Calculated properties

Within ωB97M-V//ωB97X-D3(BJ), gaseous RuHCl3 (remark: a ground state's spin is unsure) is found to have a ground-state spin multiplicity (2S+1) of 1.

gaseous Bi(vinyl) (name: vinylbismuth) was studied in ωB97M-V//ωB97X-D3(BJ), where its multiplicity of the electronic ground state equals 3.